{"compound": "AuLaYZn", "space_group": "P4mm", "method": "N12", "frequency of the lowest Γ-point optical mode (negative values denote imaginary frequencies) [1/cm]": 78.87}
{"compound": "CGeSi6", "space_group": "R3m", "method": "PBEsol", "electronic DOS in a window of about ±0.2 eV centered on the Fermi energy [states/eV per atom]": 0.056}
{"compound": "CCu2Ti2", "space_group": "R-3m", "method": "MACE-MPA-0 (machine-learned potential)", "G_VRH [GPa]": 46.15, "Young's modulus (Voigt–Reuss–Hill average) [GPa]": 124.0, "elastic constant C11 [GPa]": 194.7, "elastic constant C12 [GPa]": 80.65, "elastic constant C13 [GPa]": 108.5, "elastic constant C33 [GPa]": 208.7}
{"compound": "cobalt zirconium hexafluoride", "space_group": "R-3", "method": "HSE06", "highest spin magnetic moment among all atomic sites [μ_B]": 2.758}
{"compound": "CdAl4As4Se", "space_group": "R3m", "method": "LDA", "harmonic mean of the directional hole effective masses [m0]": 0.246}
{"compound": "AuH2Li", "space_group": "R-3m", "system": "-3% uniaxial deformation along [11-20]", "method": "PBEsol0", "mean atomic volume [Å^3/atom]": 10.1}
{"compound": "AgO2Rb", "space_group": "Pmmm", "method": "PBEsol", "remark": "without LO-TO splitting", "highest optical phonon frequency at Γ [1/cm]": 569}
{"compound": "Ba4NiPt", "space_group": "P2/m", "method": "HSE06", "calculated VBM–CBM gap [eV]": 0.00}
{"compound": "Mo2NbW5", "space_group": "I4/mmm", "method": "rMS-RPBEl", "calculated VBM–CBM gap [eV]": 0.00}
{"compound": "CoHf2V3", "space_group": "R-3m", "system": "+2% uniaxial deformation along [11-20]", "method": "PBEsol", "calculated VBM–CBM gap [eV]": 0.00}
{"compound": "CuAu-I ordered As2GaIn", "system": "+2% uniaxial deformation along [001]", "method": "SCAN+rVV10", "strain energy per atom [meV per atom]": 2.586, "uniaxial stress (tension positive) [GPa]": 1.250}
{"compound": "TaMn4Os", "space_group": "F-43m", "method": "r2SCAN+rVV10", "heat of formation [eV atom⁻¹]": 0.08}